Calculated properties

Formula, Case, Functional, Remark, Minimum He ion energy to give the threshold recoil [eV], Minimum Ne ion energy to give the threshold recoil [eV], Minimum Ar ion energy to give the threshold recoil [eV], Minimum Kr ion energy to give the threshold recoil [eV], Minimum Xe ion energy to give the threshold recoil [eV], Minimum electron energy to give the threshold recoil [keV]
pristine Mo(110) after an uptake of 14.3 H atoms nm⁻², "recoil ejection of Mo from the surface, Mo given momentum along the outward surface normal, 10 Mo-Mo and 3 Mo-H bonds to the rest of the surface, Δz = 1.08 Å below the highest atom, 0.84 nm² cell, 0 K", r²SCAN molecular dynamics, "this method missed its lab check on differences between elements' cohesive energies; it probably has to squeeze past another atom; from the kinematics of one elastic head-on hit from behind, so not a sputtering threshold", 54.4, 14.6, 10.1, 8.40, 8.57, 286
Br-for-OH exchanged (0.9 nm⁻²) reconstructed amorphous InGaZnO₄ with OH, "recoil ejection of Br from the surface, T = 0 K, cell area A = 1.16 nm², outward recoil ⊥ surface, outermost Br bound to 1 surface In", r²SCAN molecular dynamics, "not checked against measurements; it probably comes clear as an ion, and the cost of making it neutral is counted; a learned potential made the glass; from the kinematics of one elastic head-on hit from behind, so not a sputtering threshold", 23.8, 6.72, 4.87, 4.33, 4.60, 139
hydrogen-terminated germanium (100) in the 2×1 reconstruction (one H at each end of every dimer), "recoil ejection of H from the surface, 1.28 nm² cell at 0 K, topmost H with 1 H-Ge bond to the surface, kick at 50° from the outward normal and a random open azimuth", r²SCAN molecular dynamics, "this method missed its lab check on differences between elements' cohesive energies; a weaker kick sends it skimming sideways, and might free it in the end; from the kinematics of one elastic head-on hit from behind, so not a sputtering threshold", 5.78, 20.5, 38.7, 79.1, 123, 1.71
"amorphous HfO2 with 6.7 OH per nm², then modified (added HCl: 0.8 per nm²)", "recoil ejection of Cl from the surface, Cl bonded to 1 surface Hf atom and 1.27 Å lower than the highest atom, initial velocity along the outward normal, 1.19 nm² supercell, T = 0 K", r²SCAN molecular dynamics, "not checked against measurements; it probably comes clear as an ion, and the cost of making it neutral is counted; a learned potential made the glass; from the kinematics of one elastic head-on hit from behind, so not a sputtering threshold", 18.0, 7.11, 6.60, 7.87, 9.82, 97.0
"chlorinated α-Al2O3(0001), with 5.1 terminal Cl and 5.1 bridging OH per nm²", "recoil ejection of Cl from the surface, T = 0 K, cell area A = 1.37 nm², outward recoil ⊥ surface, outermost Cl bound to 1 surface Al", r²SCAN molecular dynamics, "not checked against measurements; from the kinematics of one elastic head-on hit from behind, so not a sputtering threshold", 17.3, 6.84, 6.34, 7.56, 9.44, 93.6
"bare θ-TaN(0001), ending in Ta", "recoil ejection of N from the surface, nitrogen at a depth of 1.47 Å from the slab's highest atom, attached through 6 N–Ta bonds, recoiling perpendicularly outward, 0 K, 0.89 nm² cell", r²SCAN molecular dynamics, "not checked against measurements; r2SCAN probably overstates the slab's magnetism; it probably has to squeeze past another atom; from the kinematics of one elastic head-on hit from behind, so not a sputtering threshold", 15.7, 11.2, 14.1, 22.1, 31.1, 65.1
adsorbate-free Cu(110), "recoil ejection of Cu from the surface, Cu recoil launched 50° from the outward surface normal at a random unobstructed azimuth, the Cu being outermost with 7 Cu-Cu bonds to the surface, 0.72 nm² simulation cell, 0 K", r²SCAN molecular dynamics, "this method missed its lab check on differences between elements' cohesive energies; may be off, as the trajectory didn't conserve energy well; it passes close to another atom; a weaker kick sends it skimming sideways, and might free it in the end; from the kinematics of one elastic head-on hit from behind, so not a sputtering threshold", 48.7, 14.8, 11.5, 11.1, 12.4, 252
pristine Al(100) after an uptake of 12.6 F atoms nm⁻², "recoil ejection of F from the surface, fluorine at the very top of the slab, attached through 2 F–Al bonds, recoiling perpendicularly outward, 0 K, 1.27 nm² cell", r²SCAN molecular dynamics, "this method missed its lab check on differences between elements' cohesive energies; the fragment may still share charge with the slab where its flight was stopped; from the kinematics of one elastic head-on hit from behind, so not a sputtering threshold", 16.4, 9.41, 10.8, 15.6, 21.3, 75.8
"initially bare Ru(10-10), then modified (added O: 1.1 per nm²)", "recoil ejection of O from the surface, kick along the outward normal to the O atom, which has 3 O-Ru bonds to the surface and is outermost, 0.92 nm² cell at 0 K", r²SCAN molecular dynamics, "this method missed its lab check on differences between elements' cohesive energies; r2SCAN probably overstates the slab's magnetism; from the kinematics of one elastic head-on hit from behind, so not a sputtering threshold", 9.52, 6.18, 7.47, 11.3, 15.7, 42.7